Calculated properties

Crystal & Space group & Functional & Remark & Calculated energy by which the lowest direct gap exceeds the band gap with the DD-RSH-CAM functional [eV] \\
\hline
BeI2 & Pna21 & DD-RSH-CAM with spin-orbit coupling & - & 0.13 \\
Be$_{2}$NiO$_{3}$ & P-4m2 & DD-RSH-CAM & - & 0.08 \\
BaBrSi & I-4 & DD-RSH-CAM with spin-orbit coupling & - & 0.06 \\
CN$_{4}$Si$_{2}$ & Aea2 & DD-RSH-CAM & - & 0.05 \\
PbS$_{2}$Sn & Pmc2$_{1}$ & DD-RSH-CAM with spin-orbit coupling & - & 0.36 \\
AsC$_{5}$NaO & R3m & DD-RSH-CAM with spin-orbit coupling & - & 0.60 \\
mercury(II) metavanadate (HgV$_{2}$O$_{6}$) & Cmce & DD-RSH-CAM with spin-orbit coupling & - & 0.04 \\
CuNaS$_{3}$Si & Cc & DD-RSH-CAM with spin-orbit coupling & - & 0.02 \\
KS$_{2}$Sb & C2/c & DD-RSH-CAM with spin-orbit coupling & - & 0.11 \\
3R-indium monoselenide & - & DD-RSH-CAM with spin-orbit coupling & - & 0.00 \\
As$_{3}$Li$_{5}$MgZn & P3m1 & DD-RSH-CAM with spin-orbit coupling & - & 0.25 \\
magnesium acetylide (MgC$_{2}$) & P4$_{2}$/mnm & DD-RSH-CAM & - & 0.11 \\
CuSbS2 & C2/c & DD-RSH-CAM with spin-orbit coupling & - & 0.01 \\
CaO$_{2}$Pt & C2/m & DD-RSH-CAM with spin-orbit coupling & - & 0.71 \\
ordered MgSn$_{0.5}$Ge$_{0.5}$N$_{2}$ & Pmn2$_{1}$ & DD-RSH-CAM with spin-orbit coupling & - & 0.00 \\
cesium tantalate (CsTaO$_{3}$) & P4mm & DD-RSH-CAM with spin-orbit coupling & - & 0.14 \\
S$_{5}$Sb$_{3}$Tl & P2$_{1}$/c & DD-RSH-CAM with spin-orbit coupling & - & 0.06 \\
BiO$_{2}$Rb & Pbcm & DD-RSH-CAM with spin-orbit coupling & - & 0.10 \\
chalcopyrite magnesium silicon nitride & I-42d & DD-RSH-CAM & - & 0.22 \\
bismuth oxide (Bi$_{2}$O$_{3}$) & Iba2 & DD-RSH-CAM with spin-orbit coupling & - & 0.32 \\
Ge$_{3}$O$_{10}$Sr$_{4}$ & I4/mmm & DD-RSH-CAM with spin-orbit coupling & - & 0.55 \\
MgNd$_{2}$O$_{6}$Sn & P2$_{1}$/c & DD-RSH-CAM & 4f levels left out & 0.08 \\
ordered MgSn$_{0.5}$Ge$_{0.5}$P$_{2}$ & I-4 & DD-RSH-CAM with spin-orbit coupling & - & 0.00 \\
AgGaSe$_{4}$Zn$_{2}$ & I-4 & DD-RSH-CAM with spin-orbit coupling & - & 0.00 \\